## amorphous form of InGaZnO4, O atom (of a hydroxyl; neighbours Ga at 1.87 Å (which has 4 O), Zn at 2.09 Å (4 O), Zn at 2.09 Å (4 O); H at 1.000 Å; 1.0 Å from the defect) at interstitial H (charge +1; as a hydroxyl; nearest metals Ga at 2.5 Å, Zn at 2.5 Å, Zn at 2.5 Å, Zn at 2.6 Å and Ga at 3.0 Å)
LAK on r2SCAN geometries results
remark: such values missed their lab check; a learned potential made the glass
C_Q (e²qQ/h) of ¹⁷O: -5.21 MHz
electric-field-gradient (EFG) asymmetry η: 0.27

## Sc-doped rocksalt GaN with 12.5% of the cation sites substituted, zero pressure, one Ga42Sc6N48 SQS
r2SCAN+rVV10 results
effective coordination number of Ga: 6.0
average bond length l_av of Ga: 2.114 Å
effective coordination number of Sc: 6.0
average bond length l_av of Sc: 2.187 Å
effective coordination number of N: 5.9
average bond length l_av of N: 2.122 Å

## amorphous In-Ga-Zn oxide (In:Ga:Zn = 4:1:1), In atom (bonded to 6 O at 2.10 to 2.33 Å), defect-free, quenched sample 1
LAK on r2SCAN geometries results
remark: such values missed their lab check, which had only other elements; a learned potential made the glass; the sign means little, as η is near 1
QCC C_Q for In-115: 161 MHz

## homogeneous gas-phase protolytic reaction between B(CH3)3 and HCl producing BCl(CH3)2 and CH4
transition-state theory with Eckart tunneling on ωB97M-V//ωB97X-D3(BJ) results
remark: this method missed its lab check on rates
log10 P_rxn (per collision, T = 100 °C, high-pressure limit): -15.5
log10 P_rxn (per collision, T = 200 °C, high-pressure limit): -13.2
log10 P_rxn (per collision, T = 300 °C, high-pressure limit): -11.5
log10 P_rxn (per collision, T = 400 °C, high-pressure limit): -10.4

## α-cristobalite SiO2(101) with 4.9 single silanols per nm², etch step (*NH)2(*O)SiF + H(g) → (*NH)(*O)SiHF + *NH• (H• breaking the Si-N back bond, from the Si side; NH in place of two of the site's O neighbours), 1.63 nm² cell
r2SCAN+rVV10 results
interatomic Si-H distance in the activated complex (bond made by the reaction): 1.47 Å
silicon-nitrogen distance in the transition-state geometry, for the bond that breaks: 2.55 Å
lower bound for the TS imaginary mode (magnitude): 81 cm-1

## amorphous HfO2 with 6.7 OH per nm², after replacing 5.0 OH per nm² by Cl, reaction OH(surface) + HCl(g) → Cl(surface) + H2O(g), 1.20 nm² cell
rev-vdW-DF2//r2SCAN+rVV10 results
remark: not checked against measurements; a rebuilt layer, which a real surface needn't reach; one patch of a glass that a learned potential made
cumulative average reaction energy up to this coverage, starting from zero: -0.23 eV
ΔE_r averaged over the coverage interval starting at 3.3 nm⁻² and ending at this coverage: 0.05 eV

## gaseous BaBr, name: barium monobromide
ωB97X-D3(BJ) results
Hirshfeld atomic charge of Ba: 0.43 e
Hirshfeld atomic charge of Br: -0.43 e
spin population (Hirshfeld) of the barium atom: 0.98
spin population (Hirshfeld) of the bromine atom: 0.02

## zinc-blende SiC, La_Si, charge 0, 1 unpaired e⁻, defect conc. 1E20/cm³, temp. 300 K, BTE-RTA
r2SCAN + T-matrix and Boltzmann transport results
remark: this method missed its lab check; leaves out scattering by the defect's spin or reorientation; may not be converged in the phonon mesh
phonon frequency f_50 at 50% of the accumulated κ_ph: 6.3 THz
phonon mean free path at 50% cumulative thermal conductivity: 88 nm